Crystal & Symmetry & Theory & Theoretical band gap [eV] \\
\hline
PdGeF6 & R-3m & HSE & 2.72 \\